First-principles data

diamond (C), C_i–Mg_C, charge -1, spin 1/2, about Cs symmetry, nucleus: C with 4 C at 1.41 to 1.60 Å and 1 Mg at 2.31 Å, 1.41 Å from the atom with the most spin by HSE06 hybrid DFT → smallest-magnitude principal component of the carbon-13 HFC tensor -25.8 MHz, principal ¹³C hyperfine coupling constant of intermediate magnitude -27.4 MHz, largest-magnitude principal component of the carbon-13 HFC tensor -29.7 MHz, part of the ¹³C hyperfine constant a_iso due to core-electron spin polarization 3.87 MHz